DFT results

We ran r2SCAN + T-matrix and Boltzmann transport on interstitial Zn in 4H-SiC in P63mc (4H polytype, neutral, 1e20 defects/cm³) (remark: this method missed its lab check) and found that its lattice thermal conductivity at 300 K (perpendicular to c) is 160 W/(m K) and its lattice thermal conductivity at 300 K (along c) is 140 W/(m K).